DFT results

Compound	System	Theory	Remark	Calculated band gap of the pristine host [eV]
3C-SiC (F-43m) with Be on 1.56% of the Si sites (7.6×10²⁰ cm⁻³)	periodic array of neutral dopants, at the undoped r2SCAN lattice, site symmetry 3m, no spin-orbit coupling	TASK on r2SCAN geometries	not checked against measurements	1.990
Mo-site-doped 2H-MoS2 (P63/mmc) with an atomic ratio Re/(Mo + Re) of 2% (3.7×10²⁰ cm⁻³)	bulk layered crystal, periodic array of neutral dopants, at the undoped r2SCAN+rVV10 lattice, no spin-orbit coupling	LAK on r2SCAN+rVV10 geometries	not checked against measurements	1.080
4H-SiC (P63mc) with a substitutional Mg concentration of 3.0×10²¹/cm³ (6.25% of C lattice sites)	periodic array of neutral dopants, site beside 4 Si (quasi-cubic), at the undoped r2SCAN lattice, site symmetry 1, no spin-orbit coupling	HSE06 on r2SCAN geometries	not checked against measurements	3.137
GaAlAs2 (space group P-4m2) in which Zn replaces 6.25% of the Ga atoms (6.8×10²⁰ cm⁻³)	ordered alloy, periodic array of neutral dopants, at the undoped r2SCAN lattice, no spin-orbit coupling	LAK on r2SCAN geometries	not checked against measurements	1.811
ZnTe (F-43m) with Cl on 3.12% of the Te sites (5.6×10²⁰ cm⁻³)	periodic array of neutral dopants, at the undoped r2SCAN+rVV10 lattice, no spin-orbit coupling	HSE06 on r2SCAN geometries	not checked against measurements	2.286
cubic BN (F-43m) with Cd on 1.56% of the B sites (1.3×10²¹ cm⁻³)	periodic array of neutral dopants, at the undoped r2SCAN lattice, no spin-orbit coupling	r2SCAN meta-GGA	not checked against measurements	4.991